First-principles data

When t-phase HfO2 (P42/nmc) with 6.25% Al (cation-site basis) and 1.56% compensating O vacancies (O-site basis) (epitaxially strained to the (111) plane of the polar phase at +2% biaxial strain, in its own lowest-energy orientation, single Hf30Al2O63 SQS) is calculated with r2SCAN+rVV10 (remark: this method missed its lab check; the tetragonal cell is distorted, and is tetragonal only on average), the energy relative to the polar o-phase (Pca2_1) film is 25.4 meV per formula unit.

When polar orthorhombic Hf0.5Zr0.5O2 (space group 29) with a cation-site Ti fraction of 6.25% (epitaxially strained to the (001) plane of the polar phase at -1% biaxial strain, in its own lowest-energy orientation, single Hf15Zr15Ti2O64 SQS) is calculated with r²SCAN (remark: not checked against measurements), the energy relative to the polar o-phase (Pca2_1) film is 0.0 meV per formula unit.

We ran PBEsol on the P21/c monoclinic phase of ZrO2 with Ca dopants at 3.12% of cation sites and charge-neutralizing O vacancies at 1.56% of sites (epitaxially strained to the (001) plane of the polar phase at -1% biaxial strain, in its own lowest-energy orientation, single Zr31CaO63 SQS) (remark: not checked against measurements) and found that its energy relative to the polar o-phase (Pca2_1) film is -36.2 meV per formula unit.

We ran r2SCAN+rVV10 on antipolar orthorhombic (Pbca) Hf0.5Zr0.5O2 with Gd on 6.25% of the cation sites and compensating vacancies on 1.56% of the O sites (clamped to the polar phase's (001) plane at -2% biaxial strain, in its own lowest orientation, one quasi-random Hf15Zr15Gd2O63 cell) (remark: not checked against measurements) and found that its energy relative to the polar o-phase (Pca2_1) film is -42.4 meV per formula unit.

We ran HSE06 on r2SCAN+rVV10 geometries on vacancy-compensated Sc-doped Pca2₁ Hf0.5Zr0.5O2, Sc on 6.25% of cation sites and vacancies on 1.56% of O sites (epitaxially strained to the (111) plane of the polar phase at -3% biaxial strain, in its own lowest-energy orientation, single Hf15Zr15Sc2O63 SQS) (remark: not checked against measurements) and found that its energy relative to the polar o-phase (Pca2_1) film is -1.6 meV per formula unit.

When antipolar orthorhombic (Pbca) Hf0.5Zr0.5O2 with Y on 6.25% of the cation sites and compensating vacancies on 1.56% of the O sites (clamped to the polar phase's (001) plane at +1% biaxial strain, in its own lowest orientation, one quasi-random Hf15Zr15Y2O63 cell) is calculated with HSE06 on r2SCAN+rVV10 geometries (remark: not checked against measurements), the energy relative to the polar o-phase (Pca2_1) film is -7.6 meV per formula unit.

We ran r²SCAN on vacancy-compensated Sc-doped Pca2₁ ZrO2, Sc on 6.25% of cation sites and vacancies on 1.56% of O sites (epitaxially strained to the (111) plane of the polar phase at +2% biaxial strain, in its own lowest-energy orientation, single Zr30Sc2O63 SQS) (remark: not checked against measurements) and found that its energy relative to the polar o-phase (Pca2_1) film is 0.0 meV per formula unit.

When t-phase ZrO2 (P42/nmc) with 6.25% Y (cation-site basis) and 1.56% compensating O vacancies (O-site basis) (epitaxially strained to the (111) plane of the polar phase at 0% biaxial strain, in its own lowest-energy orientation, single Zr30Y2O63 SQS) is calculated with PBEsol (remark: the same calculation in r2SCAN+rVV10 missed its lab check), the energy relative to the polar o-phase (Pca2_1) film is 0.0 meV per formula unit.

We ran LDA on antipolar o-ZrO2 (Pbca) (epitaxially strained to the (001) plane of the polar phase at -1% biaxial strain, in its own lowest-energy orientation) (remark: not checked against measurements) and found that its energy relative to the polar o-phase (Pca2_1) film is -17.8 meV per formula unit.

When polar orthorhombic ZrO2 (space group 29) with a cation-site Ge fraction of 6.25% (epitaxially strained to the (111) plane of the polar phase at -2% biaxial strain, in its own lowest-energy orientation, single Zr30Ge2O64 SQS) is calculated with LDA (remark: not checked against measurements), the energy relative to the polar o-phase (Pca2_1) film is -0.4 meV per formula unit.

We ran LDA on Ca-substituted Pbca HfO2 (antipolar orthorhombic), Ca/(all cations) = 3.12%, compensating O vacancy site fraction = 1.56% (epitaxially strained to the (001) plane of the polar phase at 0% biaxial strain, in its own lowest-energy orientation, single Hf31CaO63 SQS) (remark: not checked against measurements) and found that its energy relative to the polar o-phase (Pca2_1) film is -15.1 meV per formula unit.

We ran r2SCAN+rVV10 on vacancy-compensated Sr-doped Pca2₁ ZrO2, Sr on 3.12% of cation sites and vacancies on 1.56% of O sites (epitaxially strained to the (111) plane of the polar phase at +1% biaxial strain, in its own lowest-energy orientation, single Zr31SrO63 SQS) (remark: not checked against measurements) and found that its energy relative to the polar o-phase (Pca2_1) film is 0.0 meV per formula unit.

We ran HSE06 on r2SCAN+rVV10 geometries on HfO2 in the tetragonal P42/nmc phase with 6.25% titanium substitution on the cation sublattice (epitaxially strained to the (111) plane of the polar phase at +3% biaxial strain, in its own lowest-energy orientation, single Hf30Ti2O64 SQS) (remark: the same calculation in r2SCAN+rVV10 missed its lab check; the tetragonal cell is distorted, and is tetragonal only on average) and found that its energy relative to the polar o-phase (Pca2_1) film is 20.6 meV per formula unit.

When Hf0.5Zr0.5O2 in the polar orthorhombic Pca2_1 phase (epitaxially strained to the (001) plane of the polar phase at +1% biaxial strain, in its own lowest-energy orientation, single Hf16Zr16O64 SQS) is calculated with HSE06 on r2SCAN+rVV10 geometries (remark: not checked against measurements), the energy relative to the polar o-phase (Pca2_1) film is -4.0 meV per formula unit.

We ran HSE06 on r2SCAN+rVV10 geometries on HfO2, tetragonal, S.G. P42/nmc (epitaxially strained to the (011) plane of the polar phase at -1% biaxial strain, in its own lowest-energy orientation) (remark: the same calculation in r2SCAN+rVV10 missed its lab check; the tetragonal cell is distorted, and is tetragonal only on average) and found that its energy relative to the polar o-phase (Pca2_1) film is 51.0 meV per formula unit.

When Al-substituted Pbca Hf0.5Zr0.5O2 (antipolar orthorhombic), Al/(all cations) = 6.25%, compensating O vacancy site fraction = 1.56% (epitaxially strained to the (111) plane of the polar phase at 0% biaxial strain, in its own lowest-energy orientation, single Hf15Zr15Al2O63 SQS) is calculated with r2SCAN+rVV10 (remark: not checked against measurements), the energy relative to the polar o-phase (Pca2_1) film is -1.5 meV per formula unit.

We ran LDA on Hf0.5Zr0.5O2 in the tetragonal P42/nmc phase with 6.25% germanium substitution on the cation sublattice (epitaxially strained to the (001) plane of the polar phase at -2% biaxial strain, in its own lowest-energy orientation, single Hf15Zr15Ge2O64 SQS) (remark: the same calculation in r2SCAN+rVV10 missed its lab check) and found that its energy relative to the polar o-phase (Pca2_1) film is -13.1 meV per formula unit.

When Si-substituted Pbca HfO2 (antipolar orthorhombic), Si/(all cations) = 6.25% (epitaxially strained to the (001) plane of the polar phase at -1% biaxial strain, in its own lowest-energy orientation, single Hf30Si2O64 SQS) is calculated with HSE06 on r2SCAN+rVV10 geometries (remark: not checked against measurements), the energy relative to the polar o-phase (Pca2_1) film is 14.0 meV per formula unit.

When centrosymmetric orthorhombic (Pbcn) HfO2 with Ba dopants on 3.12% of the metal sites and dopant-compensating vacancies on 1.56% of the O sites (epitaxially strained to the (001) plane of the polar phase at -1% biaxial strain, in its own lowest-energy orientation, single Hf31BaO63 SQS) is calculated with r²SCAN (remark: not checked against measurements), the energy relative to the polar o-phase (Pca2_1) film is 23.1 meV per formula unit.

We ran HSE06 on r2SCAN+rVV10 geometries on polar orthorhombic ZrO2 (space group 29) with a cation-site Ti fraction of 6.25% (epitaxially strained to the (111) plane of the polar phase at +2% biaxial strain, in its own lowest-energy orientation, single Zr30Ti2O64 SQS) (remark: not checked against measurements) and found that its energy relative to the polar o-phase (Pca2_1) film is 0.0 meV per formula unit.

We ran r2SCAN+rVV10 on monoclinic Hf0.5Zr0.5O2 (P21/c) alloyed with Ce at 6.25% of the metal sites (epitaxially strained to the (001) plane of the polar phase at +2% biaxial strain, in its own lowest-energy orientation, single Hf15Zr15Ce2O64 SQS) (remark: not checked against measurements) and found that its energy relative to the polar o-phase (Pca2_1) film is -55.8 meV per formula unit.

When tetragonal (P42/nmc) ZrO2 with Ba on 3.12% of the cation sites and compensating vacancies on 1.56% of the O sites (clamped to the polar phase's (111) plane at 0% biaxial strain, in its own lowest orientation, one quasi-random Zr31BaO63 cell) is calculated with r²SCAN (remark: the same calculation in r2SCAN+rVV10 missed its lab check), the energy relative to the polar o-phase (Pca2_1) film is 28.3 meV per formula unit.

We ran r²SCAN on polar orthorhombic (Pca21) HfO2 with uncompensated vacancies on 1.56% of the O sites (clamped to the polar phase's (111) plane at +2% biaxial strain, in its own lowest orientation, Hf32O63 cell) (remark: not checked against measurements) and found that its energy relative to the polar o-phase (Pca2_1) film is 0.0 meV per formula unit.

When vacancy-compensated La-doped Pca2₁ Hf0.5Zr0.5O2, La on 6.25% of cation sites and vacancies on 1.56% of O sites (epitaxially strained to the (111) plane of the polar phase at +1% biaxial strain, in its own lowest-energy orientation, single Hf15Zr15La2O63 SQS) is calculated with LDA (remark: not checked against measurements), the energy relative to the polar o-phase (Pca2_1) film is 0.0 meV per formula unit.